DFT results

- amorphous germanium-silicon-sulfur (18 at.% Ge, 10 at.% Si and 72 at.% S): a learned potential density 2.018 g/cm³, number density 31.20 atoms/nm³, mean coordination 2.575
- amorphous germanium-arsenic-antimony-tellurium-selenium (11.5 at.% Ge, 24 at.% As, 13 at.% Sb, 25.8 at.% Te and 25.8 at.% Se): r²SCAN+D3 (remark: a learned potential made the glass) calculated gap without tail states 1.26 eV